Calculated properties

According to r2SCAN meta-GGA, Ni$_3$Pd$_2$RuSi$_3$ (Amm2) has a N(E) within ~0.2 eV of E$_F$ of 0.427 states/eV per atom.
At the DFT (PBEsol) level, hexagonal Ni2AsBr (No. 187) (at 10 GPa) shows a N(E) within ~0.2 eV of E$_F$ of 0.522 states/eV per atom and a mean Fermi velocity ⟨v$_F$⟩ of 4.167 10⁵ m/s.
According to PBE+D3, GeHg$_2$SnO$_5$ (P3m1) has a N(E) within ~0.2 eV of E$_F$ of 0.155 states/eV per atom.
According to DFT (PBE), Sn$_5$In (F222) (-2% biaxial strain in the (001) plane) has a N(E) within ~0.2 eV of E$_F$ of 0.509 states/eV per atom, an energy difference ΔE with respect to the unstrained lattice of 5.907 meV/atom and an average in-plane normal stress (+ tensile, − compressive) of -1.667 GPa.